Simulation summary

With HSE06+D3, we obtain for W2MoSe6 (#187) ((0001) in-plane biaxial strain of +0.75%) an a of 3.289 Å, a c lattice constant of 20.21 Å, a volumetric mass density of 8.220 g cm⁻³, an average nearest-neighbor distance of 2.517 Å, a minimum first-shell coordination distance d_min of W of 2.519 Å and a distance from W to its farthest first-shell neighbor of 2.519 Å.

With PBEsol, we obtain for CuFeS2 (#82) (uniaxial strain ε = +1.5% along [001]) (remark: doubtful: the cell may not be fully relaxed) a highest spin moment of any atom of 2.783 μ_B. In experiments on unstrained CuFeS2 (I-42d), the ordered moment is 3.85 μB (for Fe).

With AM05, we obtain for Cs2SrSnGeTe4 (#8) (at the lattice parameters of Cs2SrSnGeSe4) a calculated direct band gap of 1.067 eV.

With PET-OMat-S (machine-learned potential), we obtain for WTi2Mo2C5 (#160) a lowest zone-centre optic mode frequency (negative when imaginary) of -36.00 cm^-1.

With PBEsol, we obtain for Ge3Si4C3 (#160) (at 3 GPa) a volume per atom of 14.4 A^3/atom.

Calculations on Cu2TiSe2Te (Imm2) with rev-vdW-DF2 yield a calculated direct band gap of 0.481 eV.

Calculations on Cs3MoO3H3 (#146) (uniaxial strain ε = +2% along [1-100]) with WC (remark: doubtful: the cell's symmetry or starting geometry may have kept it from a lower structure) yield a conduction-band effective mass of 1.03 m₀.

Calculations on Zn4SiGe3O12 (#8) ((010) in-plane biaxial strain of +2%) with r2SCAN yield a calculated E_gap of 3.29 eV.

Calculations on LiNi2As2 (#139) with AM05 yield a heat of formation of -0.39 eV/atom.

With PBEsol, we obtain for Cs2BaZn2S4 (#12) a lowest zone-centre optic mode frequency (negative when imaginary) of 42.92 cm^-1.

Calculations on Cd5Hg2S6Se (#160) with PBEsol yield a heat of formation of -0.49 eV/atom.

Calculations on Sc3GaAl2N6 (#8) with BLYP yield a conduction-band effective mass of 0.83 m₀.

Calculations on Cs2GeCl5Br (#107) (uniaxial strain ε = +3% along [001]) with HSE06 yield an average lateral strain of -0.804 %.

With PET-OMat-S (machine-learned potential), we obtain for Ta4Re (#87) a lowest zone-centre optic mode frequency (negative when imaginary) of 122.7 cm^-1.

Calculations on MoIr3Si5 (#156) with r2SCAN+rVV10 yield a volume per atom of 15.6 A^3/atom.

With PBEsol, we obtain for CuMn2IO6 (#146) a heat of formation of -0.93 eV/atom.

With PBEsol, we obtain for Sc4GeTe3 (#221) a compression modulus of 75 GPa.

Calculations on Ge3STe2 (#8) with N12 (remark: doubtful) yield a hole effective mass mh* harmonically averaged over directions of 0.263 m₀.

With r2SCAN+D3(BJ), we obtain for TiPt2S6 (#148) (at 6 GPa) a calculated E_gap of 0.32 eV.

Calculations on MnPd4CuGa2 (#123) (at 1.5 GPa) with r2SCAN yield a net spin moment of 0.00 μ_B/atom.

Calculations on L10 FeNi with r2SCAN (remark: doubtful: it includes the strain energy of another functional's geometry) yield an energy relative to the CsCl-type phase of -138.9 meV per atom.

With AM05, we obtain for wurtzite ZnTe (#186) ((11-20) plane strained biaxially by +3%, remaining dimensions unchanged) a conduction-band effective mass of 0.07 m₀. When unstrained ZnTe (F-43m) is measured, the electron mass is 0.12 m_e (weighted average over directions).

With TM, we obtain for Pt4NiCu5 (#123) ((001) in-plane biaxial strain of +1%) a calculated E_gap of 0.00 eV.

With PET-OMat-S (machine-learned potential), we obtain for Ni6AlTe2 (#107) (uniaxial strain ε = -1.5% along [001]) an E_strained − E_unstrained of 0.823 meV per atom and an axial stress under uniaxial loading (tensile positive) of -1.147 GPa.

With PBEsol, we obtain for CdSr2O3 (#12) a modulus of rigidity (Hill average) of 45.20 GPa, a Young's modulus (Voigt–Reuss–Hill average) of 118.6 GPa, a maximum phonon frequency at Γ (simulation cell) of 442.4 cm^-1, an E − E(Immm ordering) of 5.646 meV per atom, a Poisson's ratio νH in the Hill approximation of 0.312 and an aggregate compressional wave velocity VP of 5.227 km s⁻¹.

With HISS, we obtain for Nb2Mo5W5 (P2/c) (+0.5% biaxial strain in the (001) plane) a calculated E_gap of 0.00 eV.

Calculations on In5AlP6 (#6) with BEEF-vdW yield a volume per atom of 25.6 A^3/atom.

Calculations on La2AsN (#74) with r2SCAN yield a volume per atom of 24.1 A^3/atom.

With r2SCAN, we obtain for TlPbI2Br (#47) (at 2 GPa) (remark: doubtful) a conduction-band effective mass of 0.54 m₀.

Calculations on Pb5HgSe6 (#12) ((001) in-plane biaxial strain of +0.75%) with PBEsol yield an E_strained − E_unstrained of 0.582 meV per atom and a mean biaxial stress (tension positive) of 0.465 GPa.

Calculations on Pb2CuO2ClBr (I4mm) with MACE-MPA-0 (machine-learned potential) yield a lowest zone-centre optic mode frequency (negative when imaginary) of 36.35 cm^-1.

Calculations on SrCaNi8Sn4 (#97) with MS-B86bl yield a density of states N(E) averaged over approximately EF ± 0.4 eV of 0.720 states/eV per atom.